{"formula": "tetragonal CdK2O4Ti", "sg": "I-4", "case": "sheared by +1.12% between the [001] and [110] axes", "xc": "GGA-PBEsol", "strain energy [meV per atom]": 0.159, "shearing stress (τ) [GPa]": 0.263}
{"formula": "trigonal Mn2Rh3Sb", "sg": "P-3m1", "case": "biaxially strained by -1.5% in the (0001) plane", "xc": "PET-OMat-S (machine-learned potential)", "strain energy [meV per atom]": 6.670, "⟨σ∥⟩ (tension positive) [GPa]": -4.765}
{"formula": "monoclinic GeSiTi", "sg": "P2/c", "case": "biaxially strained by -4.5% in the (010) plane", "xc": "PET-OMAD-S (machine-learned potential)", "strain energy [meV per atom]": 56.21, "⟨σ∥⟩ (tension positive) [GPa]": -15.19}
{"formula": "hexagonal calcium iridate", "sg": "P6322", "case": "biaxially strained by +1.5% in the (0001) plane", "xc": "GGA-PBEsol", "remark": "doubtful", "strain energy [meV per atom]": 3.456}
{"formula": "tetragonal MoNb3Ru2", "sg": "P4/mmm", "case": "biaxially strained by +2% in the (001) plane", "xc": "GGA-PBEsol", "strain energy [meV per atom]": 15.14, "⟨σ∥⟩ (tension positive) [GPa]": 8.100}
{"formula": "SiSe2", "sg": "P21/c", "case": "-1% uniaxial strain along [010]", "xc": "MACE-MPA-0 (machine-learned potential)", "strain energy [meV per atom]": 0.165, "uniaxial stress (tension positive) [GPa]": -0.188}
{"formula": "Sr2Cu3O5", "sg": "Cmmm", "case": "-2% biaxial strain in the (010) plane", "xc": "MACE-MPA-0 (machine-learned potential)", "strain energy [meV per atom]": 5.693, "⟨σ∥⟩ (tension positive) [GPa]": -3.501}
{"formula": "monoclinic Pb3S4Sn", "sg": "C2/c", "case": "ε_[001] = -1.5%, uniaxial", "xc": "PET-OMat-S (machine-learned potential)", "strain energy [meV per atom]": 0.936, "uniaxial stress (tension positive) [GPa]": -0.750}
{"formula": "V4RhPt", "sg": "F-43m", "case": "+2.4% biaxial strain in the (001) plane", "xc": "PET-OMAD-S (machine-learned potential)", "strain energy [meV per atom]": 14.29, "⟨σ∥⟩ (tension positive) [GPa]": 7.038}
{"formula": "alpha2-trititanium aluminide", "case": "sheared by +3.6% between the [1-100] and [0001] axes", "xc": "HSE", "remark": "doubtful: the cells may be in different spin or electronic states, so their differences needn't come from the stated change", "strain energy [meV per atom]": 4.010}
{"formula": "cubic Fe6PdPt", "sg": "Fm-3m", "case": "uniaxially strained by +1.5% along [001], zero transverse strain", "xc": "MACE-MPA-0 (machine-learned potential)", "strain energy [meV per atom]": 1.577, "uniaxial stress (tension positive) [GPa]": 2.627}
{"formula": "hexagonal titanium diboride", "case": "ε_[11-20] = +1.2%, uniaxial", "xc": "PET-OMat-S (machine-learned potential)", "strain energy [meV per atom]": 2.192, "uniaxial stress (tension positive) [GPa]": 6.906}
{"formula": "orthorhombic ordered Hf0.75Ti0.25TaSi", "sg": "Amm2", "case": "biaxially strained by +2% in the (001) plane", "xc": "MACE-MPA-0 (machine-learned potential)", "strain energy [meV per atom]": 12.89, "⟨σ∥⟩ (tension positive) [GPa]": 5.899}
{"formula": "orthorhombic SeTe2Zn3", "sg": "C222", "case": "+1.5% biaxial (001) strain at constant perpendicular cell length", "xc": "GGA-PBEsol", "strain energy [meV per atom]": 3.507, "⟨σ∥⟩ (tension positive) [GPa]": 1.875}
{"formula": "hexagonal Al3Ir2RuSc3", "sg": "P-62m", "case": "uniaxially strained by -3.6% along [0001], zero transverse strain", "xc": "MACE-MPA-0 (machine-learned potential)", "strain energy [meV per atom]": 14.12, "uniaxial stress (tension positive) [GPa]": -7.998}
{"formula": "CoPt2Ni5", "sg": "I4/mmm", "case": "+1.5% uniaxial strain along [001]", "xc": "EAM (force field)", "strain energy [meV per atom]": 0.549, "uniaxial stress (tension positive) [GPa]": 1.042}
{"formula": "Pt", "sg": "Fm-3m", "case": "-3.6% uniaxial strain along [001], other dimensions held", "xc": "GFN1-xTB (tight binding)", "strain energy [meV per atom]": 13.10, "uniaxial stress (tension positive) [GPa]": -7.559}
{"formula": "monoclinic AgAl5NbW2", "sg": "C2", "case": "biaxially strained by +0.5% in the (100) plane", "xc": "MACE-MPA-0 (machine-learned potential)", "strain energy [meV per atom]": 0.148, "⟨σ∥⟩ (tension positive) [GPa]": 0.479}
{"formula": "tetragonal AlCu4Sc5", "sg": "P4/mmm", "case": "ε_[100] = +4.5%, uniaxial", "xc": "PET-OMat-S (machine-learned potential)", "strain energy [meV per atom]": 6.381, "uniaxial stress (tension positive) [GPa]": 2.573}
{"formula": "tetragonal carbon diselenide", "sg": "P42/mnm", "case": "sheared by +2.25% between the [110] and [001] axes", "xc": "rVV10", "strain energy [meV per atom]": 0.149, "shearing stress (τ) [GPa]": 0.073}
{"formula": "orthorhombic C3Si2", "sg": "Imma", "case": "biaxially strained by +0.8% in the (010) plane", "xc": "r2SCAN+D3(BJ)-ATM", "strain energy [meV per atom]": 2.703, "⟨σ∥⟩ (tension positive) [GPa]": 4.890}
{"formula": "monoclinic Mo3Ti4", "sg": "Cm", "case": "biaxially strained by +1% in the (010) plane", "xc": "PET-MAD-S 1.6 (machine-learned potential)", "strain energy [meV per atom]": 2.415, "⟨σ∥⟩ (tension positive) [GPa]": 2.280}
{"formula": "trigonal ordered CuGa0.5Al0.5O2", "sg": "P-3m1", "case": "biaxially strained by +0.8% in the (0001) plane", "xc": "optB88-vdW", "strain energy [meV per atom]": 1.086, "⟨σ∥⟩ (tension positive) [GPa]": 2.389}
{"formula": "tetragonal Ca2Ni2O5", "sg": "P4/mmm", "case": "biaxially strained by +2.4% in the (110) plane", "xc": "r²SCAN", "strain energy [meV per atom]": 11.44, "⟨σ∥⟩ (tension positive) [GPa]": 6.733}